DFT results

α-cristobalite SiO2(101) bearing 4.9 single silanols per nm², after substitution of 2.5 OH per nm² by Cl, cell area 1.63 nm² | RPBE//r²SCAN+rVV10 | ΔE_vac vs. the unmodified surface (referenced to the potential deep in the slab): 0.39 eV
gaseous SiN, name: silicon mononitride | ωB97M-V//ωB97X-D3(BJ) (remark: not checked against measurements) | IP_vert: 10.12 eV | EA_v: 2.83 eV | first VDE of the corresponding monoanion: 2.85 eV
wurtzite Al0.75Sc0.25N with Y on 8.33% of the cation sites, (0001) film at +2% biaxial strain, one quasi-random Al32Sc12Y4N48 cell, uniform polarization reversal through the layered hexagonal structure | HSE06 on r²SCAN+rVV10 geometries (remark: not checked against measurements) | energy barrier to polarisation reversal, ΔEb: 156.9 meV per formula unit
C2H4(ads) on NbSi2(10-12) with Si termination | r²SCAN+rVV10//rev-vdW-DF2 (remark: the same calculation in rev-vdW-DF2 missed its lab check on binding energies) | harmonic free energy of adsorption at 10 Pa and 200 °C: -0.09 eV | harmonic free energy of adsorption at 10 Pa and 300 °C: 0.17 eV | harmonic free energy of adsorption at 10 Pa and 400 °C: 0.43 eV
Ru(0001), with a quarter layer of O in hcp hollows (2×2), (dimethylamino)trimethylsilane adsorbed, 1.01 nm² cell | optB88-vdW//r²SCAN+rVV10 (remark: not checked against measurements) | molecular adsorption energy (negative if bound): -1.03 eV
ferroelectric Pca21-phase HfO2 with uncompensated V_O (1.56% of O sites), no external stress, supercell composition Hf32O63 | r²SCAN+rVV10 (remark: not checked against measurements) | BH: 226 GPa | VRH shear modulus: 120 GPa
the reaction CNH* → NH* + C* on Co/Si-terminated CoSi2(110) | optB88-vdW//rev-vdW-DF2 (remark: not checked against measurements) | reaction energy at infinite separation of the adsorbed species: -0.45 eV
amorphous InGaZnO4, O atom (bonded to 1 Ga and 2 Zn; 3.01 Å from the defect) at an O vacancy holding one H (charge -1; as H on metal; the missing O was bonded to 1 Ga and 2 Zn; nearest metals Ga at 1.8 Å, Zn at 2.1 Å, In at 2.5 Å, Zn at 3.0 Å and Zn at 3.4 Å) | r2SCAN meta-GGA (remark: not checked against measurements; a learned potential made the glass; metals trap two of the electrons, and in HSE06 such forms are almost never as stable as charge +1; includes a lasting rearrangement of the glass; without the cell's charged background, about 0.2 eV higher per unit of positive charge; with the core hole its sign may differ) | O 1s BE shift (initial state only) vs. mean O BE of the defect-free film: 0.07 eV | initial-state contribution to the O 1s binding energy shift, referenced to the same atom with no defect present: 0.05 eV